DFT results

According to r²SCAN+rVV10 shifted to the HSE06 gap, monoclinic NaBaAsS$_3$ in P2$_1$/c, no. 14 has a static refractive index n(0) of 2.25, an optical dielectric constant of 5.07, a n at 589 nm of 2.38, a double refraction at long wavelengths of 0.198, a Δn at 589 nm of 0.240 and a direct absorption edge (α = 1 μm⁻¹) of 2.90 eV.